First-principles data

SnSiO4 (Cmmm), +1% biaxial strain in the (010) plane
functional: OFR2
calculated band gap: 1.98 eV

ZrRh$_2$Au (P4/mmm)
functional: DFT-PBEsol
bulk modulus: 220 GPa

KLaSe$_2$ (P6$_3$/mmc)
functional: r2SCAN+D3(BJ)-ATM
lowest optical phonon at the zone centre (negative if imaginary): 32.38 cm⁻¹
mean electronic relative permittivity: 4.835
long-wavelength refractive index (mean over directions): 2.199
birefringence (extraordinary less ordinary index): -0.276

ZnSc$_2$SSe$_3$ (P1)
functional: DFT-PBEsol
bulk modulus: 27 GPa

ZrMoV$_4$ (F$\bar{4}$3m)
functional: DFT-HSE06
lowest optical phonon at the zone centre (negative if imaginary): 182.4 cm⁻¹

Mg2Zn2S3Te (Amm2), -3.6% uniaxial strain along [010]
functional: MACE-MPA-0 (machine-learned potential)
energy relative to the unstrained cell: 6.085 meV/atom
uniaxial stress, positive in tension: -2.316 GPa

BaSe3 (P-421m)
functional: DFT-r2SCAN
remark: without LO-TO splitting
top optical phonon: 254 cm⁻¹

H (Pa$\bar{3}$), at 4 GPa
functional: HSE06+D3
remark: doubtful: two programs disagree under rVV10
volume: 6.3 Å³ per atom

CaSiAs$_2$ (I$\bar{4}$2d)
functional: DFT-PBEsol
mean electron mass: 0.45 electron masses

ordered GaP$_{0.6}$Sb$_{0.4}$ (R3m)
functional: r2SCAN+SOC
volume: 23.5 Å³ per atom

Ga$_2$Se$_2$Te (I4$_1$md), ε$_{biax}$ = -4.5% in the (110) plane
functional: DFT-r2SCAN
energy relative to the unstrained cell: 18.96 meV/atom
mean in-plane stress, positive in tension: -2.495 GPa

Cd$_2$YBiO$_6$ (R3)
functional: HISS
calculated smallest direct gap: 3.734 eV
hole mass (harmonic mean over directions): 3.345 m_e